Computed values

Formula & Space group & Case & Functional & Remark & Result \\
\hline
GaP (gallium phosphide) & - & gallium vacancy next to a hydrogen interstitial defect, charge q = 0, electron spin 1, symmetry ≈ C_3v & PBEsol on HSE06 geometries & such values missed their lab check; not corrected for spin contamination & spin-spin contribution to the zero-field splitting D 603 MHz; absolute value of the rhombic ZFS parameter E (spin-spin part) 0.00 MHz \\
monoclinic (P21/c) HfO$_2$ with La on 3.12% of cation sites and H on 1.56% of anion sites & - & zero stress, one Hf$_{31}$LaO$_{63}$H special quasirandom structure (SQS) & HSE06 on r2SCAN+rVV10 geometries & not checked against measurements & calculated band gap (counting any defect levels) 5.72 eV \\
SiO$_2$(101) surface (α-cristobalite) bearing 4.9 OH/nm² as single silanols & - & reaction O-SiMe2(NMe2)* + O3 → O-SiMe(NMe2)(OOOMe)* (oxidant's insertion; following O-H* + SiMe2(NMe2)2 → O-SiMe2(NMe2)* + HNMe2; the grafted Si is bonded to one O of the surface), periodic surface cell, 1.63 nm² & r2SCAN+rVV10 & - & ZPE contribution to the adsorption energy of the precursor state before reaction 0.02 eV; ZPE contribution to the overall reaction energy, from the separated reactants to the product 0.16 eV \\
O$_4$SiZr & I4$_1$/amd & selenium atom occupying an oxygen lattice site & r2SCAN & - & shortest Se–O bond length, q = +3 1.76 angstrom; Δr(Se) from the lattice site, q = +3 0.87 angstrom; shortest Se–Si bond length, q = +1 2.15 angstrom; Δr(Se) from the lattice site, q = +1 0.51 angstrom; shortest Se–Si bond length, q = 0 2.10 angstrom; Δr(Se) from the lattice site, q = 0 0.50 angstrom \\
near-interface Fe_In in an a-HfO$_2$/a-In$_3$GaZn$_2$O$_8$ stack & - & at a depth of 0.7 Å in amorphous In$_3$GaZn$_2$O$_8$ from interface 2, 6-fold coordinated by O & HISS & one site in one model; the glass itself may hold the carrier; includes a wider rearrangement of the stack; not converged with the cell's size & (+2/+1) charge transition level above the a-In$_3$GaZn$_2$O$_8$ VBM 0.25 eV \\
cleavage of the Si-C bond in SiF$_3$-CH$_2$F by aqueous OH⁻, a cluster model for as-deposited and plasma-treated low-k dielectrics & - & associative pathway, 3 additional explicit waters, etchant concentration 1 mol/L & ωB97M-V/C-PCM//B3LYP-D4 & this method missed its lab check; the change with temperature is unreliable & per-bond log10 TST rate (rate in s⁻¹) for 1 M etchant at T = 80 °C -6.3 \\
amorphous gallium zinc oxide with an atomic Ga:Zn ratio of 1:2 & - & O atom (bonded to 3 Ga; 2.82 Å from the defect) at an O vacancy holding one H (charge +1; as H on metal; the missing O was bonded to 2 Ga and 1 Zn; nearest metals Ga at 2.1 Å, Zn at 2.3 Å, Ga at 2.4 Å, Ga at 3.0 Å and Zn at 3.2 Å) & HSE06 on r2SCAN geometries & such values missed their lab check; a learned potential made the glass; includes a lasting rearrangement of the glass & C_Q (e²qQ/h) of ¹⁷O 6.40 MHz \\
Pd grain-boundary diffusion in fcc Ir along the Σ5 (210)[001] symmetric tilt boundary & - & - & r2SCAN & this method missed its lab check & Pd–V pair migration energy along [001] (Ir sites) 1.85 eV; Pd–V pair migration energy along [1$\bar{2}$0] (Ir sites) 2.03 eV; E$_m$ of the Pd interstitial/interstitialcy along [001] 1.68 eV; E$_m$ of the Pd interstitial/interstitialcy along [1$\bar{2}$0] 2.15 eV \\
the reaction SiCl4* → SiCl3* + Cl* on Si-terminated PtSi(011) (axes b < a < c) precovered with 5.7 Cl per nm² & - & 1.58 nm² cell & harmonic transition-state theory on r2SCAN+rVV10//rev-vdW-DF2 & the same calculation in rev-vdW-DF2 missed its lab check on clean surfaces' barriers; the surface itself rearranges; the barrier may be too high, as the path starts above the reactants' lowest state; the saddle has no imaginary mode on a rigid slab; the layer rearranges into a higher form than its reference, and a lower one may exist; may be too fast, as any rise to the separated fragments isn't counted & lg(k$_{fwd}$/s⁻¹) at 200 °C -12.2; lg(k$_{fwd}$/s⁻¹) at 300 °C -8.0; lg(k$_{fwd}$/s⁻¹) at 400 °C -5.0 \\
Ge (Fd-3m) doped with 1.56 at.% substitutional V (6.8×10²⁰ cm⁻³) & - & neutral dopants in a periodic supercell, undoped r2SCAN lattice parameters, without SOC, CBM taken at L & TASK on r2SCAN geometries & not checked against measurements & Ē(V d, majority spin, VB) − E$_{VBM}$ -0.64 eV; bottom of the majority-spin V d level in the valence band (above the valence band edge) -0.84 eV; majority-spin V d level top in the VB, measured from the VBM -0.47 eV; majority-spin V d-level occupancy in the VB 100 %; share on V of the majority-spin V d level in the valence band 63 % \\
thermal-mode ALD Ru on Ru(10$\bar{1}$5) (precursor: Ru(1,3-CHD)(CO)$_3$, co-reactant: O$_3$) & - & doses: 10 Pa for 2 s then 100 Pa for 10 s, with 5 s purges, chd: 1,3-cyclohexadiene & a mean-field microkinetic model on rev-vdW-DF2 (worse than guessing on published processes) & this model missed its lab check; every site acts as a step edge in the model; the precursor already loosens a ligand as it lands; the model has no sink for the precursor's carbon, so any that stays limits growth; saturation is unsure, as dense layers rebuild the surface; by-products leave only because the model's crowding weakens their binding; unlimited, CVD-like growth from an endless supply of gas, with solid C favoured & net Ru gain per ALD cycle at a substrate temperature of 200 °C 250 atoms/nm²; net Ru gain per ALD cycle at a substrate temperature of 300 °C 1900 atoms/nm²; net Ru gain per ALD cycle at a substrate temperature of 400 °C 3800 atoms/nm² \\
monoclinic O$_2$Zr & P2$_1$/c & tin atom occupying a zirconium lattice site, charge -1, spin 1/2, about C1 symmetry, nucleus: O with 3 Zr at 2.13 to 2.23 Å and 1 Sn at 2.34 Å, 2.34 Å from the atom with the most spin & PBEsol on HSE06 geometries & this charge is never the stable one & ¹⁷O A$_{iso}$ -38.6 MHz; electron–nuclear dipolar coupling constant T for ¹⁷O (A∥ = A$_{iso}$ + 2T) -6.17 MHz; ¹⁷O nuclear quadrupole coupling e²Qq/h -1.24 MHz; net unpaired spin inside the atomic Voronoi polyhedron 0.057 electrons \\
hydroxylated monoclinic HfO2(-111), with 2.3 terminal OH and 2.3 bridging OH per nm² & - & band of the wag of CH2 bonded to Al and C (mixed with the rock of CH3 bonded to C; 2 modes per cell) at the reacting site after the step O-H* + AlEt3 → O-AlEt2* + C2H6, 1.3 nm² cell & r2SCAN+rVV10 & not checked against measurements; the product may have lower forms & surface-normal component of the infrared intensity per cell 3.8 km/mol \\
complexation of aqueous [Zr(OH)$_4$(H$_2$O)$_2$] by C$_6$H$_6$O to form [Zr(C$_6$H$_5$O)(OH)$_3$(H$_2$O)$_2$] with loss of H$_2$O & - & ligand, in any protonation state: phenolate & r2SCAN-D4/SMD//B3LYP-D4 with 12 explicit outer waters & not checked against measurements, and ωB97M-V/SMD's mean absolute error on binding constants is 2.5 log units & decadic logarithm of K$_{eq}$ at 25 °C 2.6 \\
F adatom layer on the (100) face of rhodium & - & cell cross-section 1.16 nm^2 & rev-vdW-DF2 & - & mean reaction energy per adsorbate for forming the adlayer from F$_2$(g), at 17.2 nm⁻² -2.15 eV; mean reaction energy per adsorbate for forming the adlayer from F$_2$(g), at 18.1 nm⁻² -2.02 eV \\
Nb atom at an interstitial site inside a suspended 2H-WSe$_2$ monolayer & - & - & r2SCAN+rVV10 & the same atoms are lower as another defect; such values missed their lab check & charge-state transition level (+/0) referenced to the VBM 0.89 eV; donor ionization energy (+/0) 0.81 eV; ε(+1/0) vs. vacuum -4.45 eV; acceptor ionization energy (0/-) 1.47 eV; charge-state transition level (0/-) under the CBM 0.23 eV; ε(0/-1) vs. vacuum -3.87 eV \\